the reaction Zr(cyclo[C(CH2)CHCHCHCH])* → Zr* + cyclo[C(CH2)CHCHCHCH]* on Si-terminated ZrSi2(021) (axes c < a < b); r2SCAN+rVV10//rev-vdW-DF2 (remark: this method puts whole depositions too far uphill); reaction energy (each species adsorbed separately): 1.54 eV
surface reaction Ta(CH<sub>3</sub>)<sub>2</sub>(NH)Cl<sub>2</sub>(a) → Ta(CH<sub>3</sub>)<sub>2</sub>NCl<sub>2</sub>(a) + H(a) on the N termination of ε-TaN(10-11); r2SCAN+rVV10//rev-vdW-DF2 (remark: this method puts whole depositions too far uphill); reaction energy (each species adsorbed separately): -0.93 eV
dissociation of adsorbed CCHN into adsorbed CHC and N on the Co/Si-terminated CoSi<sub>2</sub>(110) surface; rev-vdW-DF2 (remark: not checked against measurements); reaction energy (each species adsorbed separately): 0.66 eV
α-quartz SiO<sub>2</sub>(0001) with 9.7 geminal OH groups per nm², etch step (*O)SiF3 + HF(g) + NH3(g) → *OH + NH3(g) + SiF4(g) (HF breaking the last Si-O back bond, with NH3 as the proton's relay; once the site has reacted with 1 HF), 1.44 nm² cell; RPBE//r2SCAN+rVV10 (remark: not checked against measurements); reaction energy (from the separated reactants to the separated products): -1.08 eV; reaction energy (from the separated reactants to the adsorbed products, before desorption): -0.98 eV; desorption energy of both gaseous products: -0.10 eV
GaP(110) (clean surface), etch step *PH2 + *PH → *P + PH3(g) (PH3 forming from PH2 and a neighbouring PH; once the site has reacted with 3 HCl), 1.25 nm² cell; HSE06-D3(BJ)//r2SCAN+rVV10 (remark: not checked against measurements; other bonds change too; the initial surface may have a lower form); reaction energy (to the separated products, at the best site found): 1.13 eV
the reaction SiCl2F2* → SiClF2* + Cl* on Si-terminated Mo5Si3(110); rev-vdW-DF2 (remark: not checked against measurements); reaction energy (each species adsorbed separately): -1.45 eV
dissociation of adsorbed ScCl<sub>3</sub> to adsorbed ScCl<sub>2</sub> and Cl on Sc/Si-terminated ScSi(010) (unit cell with c < a < b); optB88-vdW//rev-vdW-DF2 (remark: this method puts whole depositions too far uphill); reaction energy (each species adsorbed separately): 0.62 eV
Al(C<sub>2</sub>H<sub>5</sub>)<sub>3</sub>Cl + RuCl(CO)<sub>3</sub> → Al(C<sub>2</sub>H<sub>5</sub>)<sub>2</sub>Cl + Ru(C<sub>2</sub>H<sub>5</sub>)Cl(CO)<sub>3</sub> reaction with all species adsorbed on Al/Ru-terminated RuAl(110); r2SCAN+rVV10//rev-vdW-DF2 (remark: this method puts whole depositions too far uphill; a bond is so stretched that an adsorbate may be little more than its pieces; a ligand is bound by another atom than usual; the slab's lower magnetic state isn't used); reaction energy (each species adsorbed separately): -1.22 eV
dissociation of adsorbed CH<sub>3</sub>CH<sub>2</sub>CH<sub>2</sub> into adsorbed CH<sub>3</sub>CHCH<sub>2</sub> and H on the Si/Ti-terminated Ti<sub>5</sub>Si<sub>3</sub>(0001) surface; RPBE//rev-vdW-DF2 (remark: not checked against measurements; the program warned about an electronic state); reaction energy (each species adsorbed separately): -0.56 eV
reaction HfH(NH2)CpCl* → Hf(NH2)CpCl* + H* on Hf/N-terminated HfN(100); r2SCAN+rVV10//rev-vdW-DF2 (remark: this method puts whole depositions too far uphill); reaction energy (each species adsorbed separately): 0.73 eV
the reaction SiClOCH(CH3)2* → SiOCH(CH3)2* + Cl* on Si/Ti-terminated C54-TiSi2(131) (axes a < b < c); rev-vdW-DF2 (remark: not checked against measurements); reaction energy (each species adsorbed separately): -0.54 eV
surface step Al(CH<sub>3</sub>)<sub>2</sub>Cl<sub>2</sub>* → Al(CH<sub>3</sub>)Cl<sub>2</sub>* + CH<sub>3</sub>* on aluminum/copper-terminated θ-CuAl<sub>2</sub>(101); r2SCAN+rVV10//rev-vdW-DF2 (remark: this method puts whole depositions too far uphill); reaction energy (each species adsorbed separately): -0.56 eV
the reaction SiH2I2* → SiHI2* + H* on Si-terminated PtSi(011) (axes b < a < c) precovered with 15.8 Si per nm², 1.58 nm² cell; RPBE//rev-vdW-DF2 (remark: not checked against measurements; the surface itself rearranges; the layer rearranges into a lower form than its reference; an adsorbed state may be short-lived; the search may have missed a lower arrangement of the layer); reaction energy (each species adsorbed separately): -1.10 eV
SiH<sub>3</sub>Cl* → SiH<sub>3</sub>* + Cl* on the Si-terminated NiSi<sub>2</sub>(111) surface with 5.2 CH<sub>2</sub>CHCH<sub>2</sub>/nm² preadsorbed, 1.15 nm² cell; rev-vdW-DF2 (remark: not checked against measurements; the surface itself rearranges; the layer has a lower arrangement that the search missed; the search may have missed a lower arrangement of the layer); reaction energy (each species adsorbed separately): -0.39 eV
amorphous Na2Si2O5, reaction Si-O + HF → Si-F + H-O of one molecule with one Si-O bond, at one 1.61 Å bond picked as typical, with the attacked Si bonded to 4 O, and the leaving O to 2 Si at an angle of 162° to the bond; PBE0-D3(BJ) on r2SCAN+rVV10 geometries (remark: the same calculation in r2SCAN+rVV10 missed its lab check on reaction energies; a learned potential made the glass; other bonds change too; the search is unsure in glasses with a metal); reaction energy (from the free gas and the empty glass, negative if favourable): -0.03 eV
(0001) surface of β-Si<sub>3</sub>N<sub>4</sub> covered with 6.0 F/nm² and 6.0 NH/nm², etch step (*N)2SiF2 + Cl(g) → (*N)SiClF2 + *N• (Cl• breaking the Si-N back bond, from the Si side; once the site has reacted with 1 HF; the site also has a dative bond to *NH2), 1.50 nm² cell; HSE06-D3(BJ)//r2SCAN+rVV10 with a CCSD(T) cluster correction (remark: not checked against measurements; other bonds change too; without the halogen atom's spin-orbit coupling); reaction energy (from the separated reactants to the product): -0.36 eV
surface reaction Pt(C<sub>2</sub>H<sub>5</sub>)F<sub>5</sub>* + H* ⟶ PtF<sub>5</sub>* + C<sub>2</sub>H<sub>6</sub>* on the Pt(111) slab; rev-vdW-DF2 (remark: this method puts whole depositions too far uphill); reaction energy (each species adsorbed separately): 0.35 eV
H/GaN(000-1), reaction GaCl3(g) + H* → GaCl2* + HCl(g) (exchange with a surface group; the molecule's Cl atom bonds to the surface group's H atom, and the rest of the molecule stays on the surface) at a surface N atom, H on three top atoms in four, 1.05 nm² cell; RPBE//r2SCAN+rVV10 (remark: not checked against measurements); reaction energy (from the separated reactants to the separated products): 0.42 eV
loss of the cyclo-CCHCHCHCH ligand from Rh(cyclo-CCHCHCHCH)(C<sub>2</sub>H<sub>4</sub>)<sub>2</sub>* to the Rh(100) surface, leaving Rh(C<sub>2</sub>H<sub>4</sub>)<sub>2</sub>*; r2SCAN+rVV10//rev-vdW-DF2 (remark: this method puts whole depositions too far uphill; an adsorbate's ring lies on the surface, and has nearly left its metal); reaction energy (each species adsorbed separately): 0.14 eV
otherwise clean Si<sub>0.5</sub>Ge<sub>0.5</sub>(001)(2×1) of an unrelaxed epilayer lattice-locked to silicon, −2.0% biaxial strain, reaction Al(CH3)2* → AlCH3* + CH3* (decomposition of an adsorbed fragment; the group's CH3 moves to a surface Si atom that is three or more bonds from its site, and its Al atom bonds to a surface Si atom that is two bonds from its site) at the two atoms of one dimer (Si-Al(CH3)2 and Si-CH3), 2.36 nm² cell; r2SCAN+rVV10 (remark: not checked against measurements; a state with two lone dangling bonds may have a lower, spin-polarized form; one random arrangement of the alloy; the initial surface has a lower form; the surface rearranged as it relaxed); reaction energy: -1.10 eV
the reaction H2* → 2 H* on Al-terminated Al3Ti(110) precovered with 8.6 CH3 per nm², 1.4 nm² cell; optB88-vdW//rev-vdW-DF2 (remark: not checked against measurements; the surface itself rearranges; the layer rearranges into a lower form than its reference; the layer has a lower arrangement that the search missed; the layer is metastable); reaction energy (each species adsorbed separately): -0.44 eV
the reaction Al(C2H5)2Cl* → Al(C2H5)2* + Cl* on Al-terminated NiAl(100); r2SCAN+rVV10//rev-vdW-DF2 (remark: this method puts whole depositions too far uphill); reaction energy (each species adsorbed separately): -0.29 eV
La<sub>2</sub>O<sub>3</sub> glass, reaction La-O + NH3 → La-NH2 + H-O of one molecule with one La-O bond, at one 3.6 Å bond picked for a low transition state and for a low product, with the attacked La bonded to 6 O, and the leaving O to 4 La at angles of 75°, 89°, 133° and 148° to the bond; rev-vdW-DF2 on r2SCAN+rVV10 geometries (remark: the same calculation in r2SCAN+rVV10 missed its lab check on reaction energies; a learned potential made the glass; other bonds change too; the search is unsure in glasses with a metal; the molecule falls apart with no barrier; the attacked bond doesn't fully break; counted from a lower form of the glass); reaction energy (from the free gas and the empty glass, negative if favourable): -0.74 eV
Si(111)(2×2) surface reconstructed with adatoms and rest atoms, no adsorbates, etch step XeF2(g) → F (on 1 Si) + XeF (on 1 Si) (XeF2 breaking its Xe-F bond), 1.54 nm² cell; rev-vdW-DF2//r2SCAN+rVV10 (remark: not checked against measurements); reaction energy (from the separated reactants to the product): -3.86 eV
SiHCl<sub>3</sub>* dissociating to SiHCl<sub>2</sub>* and Cl* on δ-Ni<sub>2</sub>Si(100) (b < a < c), Ni-terminated and precovered with 22.9 Ni/nm², 1.05 nm² cell; optB88-vdW//rev-vdW-DF2 (remark: not checked against measurements; an adsorbed state may be short-lived; it may split as it lands); reaction energy (each species adsorbed separately): -2.06 eV
amorphous SiOCN with 11 at.% H (Si<sub>40</sub>O<sub>40</sub>N<sub>18</sub>C<sub>10</sub>H<sub>14</sub> model), reaction Si-O + HCl → Si-Cl + H-O of one molecule with one Si-O bond, lowest found in a search over such bonds; r2SCAN on r2SCAN+rVV10 geometries (remark: the same calculation in r2SCAN+rVV10 missed its lab check on reaction energies; the glass is a bond-switching model); reaction energy (from the free gas and the empty glass, negative if favourable): -0.09 eV
HCHO(ads) → HCO(ads) + H(ads) on Ir(111) with 1.9 nm⁻² of preadsorbed hexafluoroacetylacetonate, 1.61 nm² cell, hfac: hexafluoroacetylacetonate; optB88-vdW//rev-vdW-DF2 (remark: not checked against measurements); reaction energy (each species adsorbed separately): -0.54 eV
As<sub>2</sub>Se<sub>3</sub> glass, reaction Se-Se + H2O → Se-OH + H-Se of one molecule with one Se-Se bond, lowest found in a search over such bonds; r2SCAN+rVV10 (remark: this method missed its lab check on reaction energies; a learned potential made the glass); reaction energy (from the free gas and the empty glass, negative if favourable): 0.90 eV
HCN* → CH* + N* on Al-precovered Al/Co-terminated CoAl(110) (14.3 Al/nm²), 0.91 nm² cell; r2SCAN+rVV10//rev-vdW-DF2 (remark: not checked against measurements; the surface itself rearranges; the slab's lower magnetic state isn't used); reaction energy (each species adsorbed separately): -1.80 eV
the reaction Al(CH3CH(CH2)CH3)2Cl* → Al(CH3CH(CH2)CH3)2* + Cl* on Al-terminated D023-ZrAl3(110); optB88-vdW//rev-vdW-DF2 (remark: this method puts whole depositions too far uphill); reaction energy (each species adsorbed separately): -0.09 eV
SiH<sub>3</sub>CH<sub>3</sub>* dissociation to CH<sub>3</sub>* + SiH<sub>3</sub>* on Si-precovered CoSi(100) (Co/Si termination, 13.7 Si adatoms nm⁻²), 1.17 nm² cell; rev-vdW-DF2 (remark: not checked against measurements); reaction energy (each species adsorbed separately): -1.10 eV
reaction Ni(dmap)* → Ni* + dmap* on Al-terminated Ni2Al3(10-11), dmap: 1-dimethylamino-2-propoxide; rev-vdW-DF2 (remark: this method puts whole depositions too far uphill); reaction energy (each species adsorbed separately): 0.20 eV